{"compound": "tetragonal AlAsO₆Si", "space_group": "#102", "method": "r²SCAN", "calculated density [g/cc]": 4.90, "crystal binding energy relative to isolated atoms [eV atom⁻¹]": 5.53}
{"compound": "LiTl8YCu6F24", "space_group": "Pm-3", "method": "r²SCAN", "site magnetic moment (max.) [μB]": 0.77, "μ_0M_s [T]": 0.12, "energy change from FM to the most stable non-FM ordering [meV per magnetic atom]": 4}
{"compound": "AgCrTe2", "space_group": "R-3m", "method": "r2SCAN+rVV10", "remark": "the magnetic order is undecided", "site magnetic moment (max.) [μB]": 3.31, "μ_0M_s [T]": 0.00, "absolute value of the spin polarization at EF [%]": 0.00, "energy change from FM to the most stable non-FM ordering [meV per magnetic atom]": -3}
{"compound": "La2Zr2O5SeS", "space_group": "I4mm", "method": "r²SCAN", "shear modulus of elasticity [GPa]": 51, "tensile modulus [GPa]": 134}
{"compound": "rhombohedral Sc₂SiTe (101̄4) surface", "space_group": "#166", "method": "BEEF-vdW, on RPBE's structures", "ΔE_ads of O* (DFT, BEEF-vdW) [eV]": -1.55}
{"compound": "cubic Na₁₆O₃₂TeW₇", "space_group": "#215", "method": "r²SCAN", "shear modulus of elasticity [GPa]": 34, "tensile modulus [GPa]": 85}
{"compound": "rhombohedral C₃GaSbTi₄", "space_group": "#160", "method": "r²SCAN", "Wulff-averaged surface energy [J/m2]": 0.87, "percentage area of the main crystallographic form in the equilibrium habit [%]": 56, "equilibrium crystal shape (ECS) flatness": 2.84, "elongation of the crystal's equilibrium form": 1, "particle sphericity from the Wulff construction": 0.71, "energy of formation of a 5 nm nanocrystal [eV atom⁻¹]": -0.669}
{"compound": "cubic Ni₄ScSn", "space_group": "#216", "method": "r²SCAN", "shear modulus of elasticity [GPa]": 66, "tensile modulus [GPa]": 175}
{"compound": "RbCuTe", "space_group": "P4/nmm", "method": "r2SCAN+rVV10", "net magnetic moment μ [μB/atom]": 0.00}
{"compound": "trigonal LiN₃Na₂Sn₃", "space_group": "#157", "method": "r2SCAN+rVV10", "calculated density [g/cc]": 4.96, "crystal binding energy relative to isolated atoms [eV atom⁻¹]": 3.43}
{"compound": "monoclinic ordered CuInTe₀.₅S₁.₅", "space_group": "#5", "method": "the study of doping limits (r2SCAN, against HSE06's band edges)", "E_CBM − E_pin for n-type doping [eV]": -0.15, "p-type pinning level E_pin − E_VBM [eV]": -0.12}
{"compound": "tetragonal Ge₄O₁₂SrY₂ (110) surface", "space_group": "#125", "system": "another termination", "method": "r²SCAN", "remark": "may be polar", "surface energy γ [J/m2]": 1.57}